Simulation summary

HSE06 run on triclinic magnesium pyrovanadate finished: calculated band gap = 4.20 eV
HSE06 run on Sr2Zn2In (space group C2/c, no. 15) finished: calculated band gap = 0.00 eV
HSE06 run on calcium monoaluminate (CaAl2O4) (space group P6_322, no. 182) finished: calculated band gap = 4.84 eV
HSE06 run on Ca26Mg(O2)27 (space group I4/mmm, no. 139) finished: calculated band gap = 5.09 eV
HSE06 run on Sr3Ti6SnO16 (space group P1, no. 1), no spin finished: calculated band gap = 2.69 eV
HSE06 run on Cu2CdSnTe3S (space group Cm) finished: calculated band gap = 0.69 eV
r2SCAN run on Mg4VO5 (space group R-3m, no. 166) finished: calculated band gap = 1.99 eV
HSE06 run on MgCdZn2Se4 (space group I-4) finished: calculated band gap = 2.37 eV
r2SCAN+rVV10 run on Cs2SbF5 (space group Cmcm) finished: calculated band gap = 5.43 eV
HSE06 run on corundum-type indium sesquioxide finished: calculated band gap = 2.78 eV [observed: band gap = 3.0 eV (corundum type, approximate)]
r2SCAN run on Zr2RuAl3 (space group P6_3/mmc, no. 194), no spin finished: calculated band gap = 0.00 eV
r2SCAN+rVV10 run on HoBiTe3 (space group R3m, no. 160) (remark: 4f levels left out) finished: calculated band gap = 1.28 eV
r2SCAN run on Ti5CuSb2 (space group I4/mcm, no. 140) finished: calculated band gap = 0.00 eV
r2SCAN+rVV10 run on Ca5Sb3 (space group P6_3/mcm, no. 193) finished: calculated band gap = 0.00 eV
r2SCANh run on Sr16Y7Bi8SiO48 (space group P1) finished: calculated band gap = 1.17 eV
r2SCANh run on Co2Si-type distrontium germanide finished: calculated band gap = 1.04 eV
HSE06 run on La2CdO4 (space group C2/m, no. 12) finished: calculated band gap = 3.77 eV
r2SCAN run on Pd2BiTe (space group P-6m2, no. 187) finished: calculated band gap = 0.00 eV
HSE06 run on strontium magnesium tantalate (Sr3MgTa2O9) (space group P-3m1, no. 164) finished: calculated band gap = 4.90 eV
HSE06 run on AgCdAlS3 (space group Cm, no. 8) finished: calculated band gap = 2.04 eV
HSE06 run on MgSO3 (space group R-3) finished: calculated band gap = 6.44 eV
an optimally tuned hybrid with spin-orbit coupling run on pyrite-type zinc diselenide (space group Pa-3, no. 205) finished: calculated band gap = 1.77 eV
DD-RSH-CAM with spin-orbit coupling run on orthorhombic-I hafnium dioxide (space group Pbca, no. 61) finished: calculated band gap = 7.00 eV [observed: HfO2 (phase not stated): band gap = 5.8 eV (approximate value)]
r2SCANh run on Ga17AlO18(AsO4)6 (space group P1) finished: calculated band gap = 4.53 eV